Computed values

Compound & System & Theory & Remark & Distance between Tl and the closest atom [Å] \\
\hline
extra thallium atom in CH$_{2}$-bridged organosilicate glass (SiCOH) with a CH$_{2}$ bridge fraction of 0.25 & charge state q = +3, lowest-energy site per supercell, averaged over supercells & r²SCAN & this method missed its lab check; the glass is a bond-switching model & 2.78 \\